Computed values

Calculations on AuO$_{4}$PtRb$_{2}$ [Amm2] with r2SCAN meta-GGA yield a magnitude of m$_{s}$(Pt) with SOC of 0.31 μ_B.
Calculations on Cs$_{3}$PuS$_{8}$Y$_{3}$ [R$\bar{3}$m] with r2SCAN+rVV10 yield a magnitude of m$_{s}$(Pu) with SOC of 3.80 μ_B and a total spin magnetic moment with spin-orbit coupling of 3.85 μB per formula unit.
With r2SCAN+U, we obtain for CdNiO$_{6}$Te$_{2}$ [P1] a magnitude of m$_{s}$(Ni) with SOC of 1.71 μ_B.
With r2SCAN meta-GGA, we obtain for AlFe$_{8}$Hf$_{3}$ [R3m] a magnitude of m$_{s}$(Hf) with SOC of 0.54 μ_B, a magnitude of m$_{s}$(Fe) with SOC of 2.38 μ_B and a total spin magnetic moment with spin-orbit coupling of 15.03 μB per formula unit.
With r2SCAN meta-GGA, we obtain for Co₂NiPtN [P4/mmm] a magnitude of m$_{s}$(Co) with SOC of 1.76 μ_B, a magnitude of m$_{s}$(Ni) with SOC of 0.51 μ_B, a magnitude of m$_{s}$(Pt) with SOC of 0.30 μ_B and a total spin magnetic moment with spin-orbit coupling of 4.49 μB per formula unit.
With r2SCAN meta-GGA, we obtain for BiCdIrO$_{6}$ [P$\bar{3}$1c] a magnitude of m$_{s}$(Ir) with SOC of 0.75 μ_B.
Calculations on AmH$_{9}$Re [P6$_{3}$/mmc] with r2SCAN meta-GGA yield a magnitude of m$_{s}$(Am) with SOC of 6.06 μ_B and a total spin magnetic moment with spin-orbit coupling of 6.86 μB per formula unit.
Calculations on FeNaO$_{6}$Te$_{2}$ [Pbca] with r2SCAN+U yield a magnitude of m$_{s}$(Fe) with SOC of 3.96 μ_B.
With r2SCAN meta-GGA, we obtain for F$_{8}$LaLi$_{2}$Pu [I$\bar{4}$] a magnitude of m$_{s}$(Pu) with SOC of 4.33 μ_B and a total spin magnetic moment with spin-orbit coupling of 4.88 μB per formula unit.
With r2SCAN meta-GGA, we obtain for AlHfV [Cmcm] a magnitude of m$_{s}$(V) with SOC of 1.49 μ_B.
With r2SCAN meta-GGA, we obtain for Co$_{3}$TaZn$_{2}$ [Cmmm] a magnitude of m$_{s}$(Co) with SOC of 1.18 μ_B.
Calculations on O$_{8}$Se$_{2}$TlV [C2/m] with r2SCAN meta-GGA yield a magnitude of m$_{s}$(V) with SOC of 1.51 μ_B.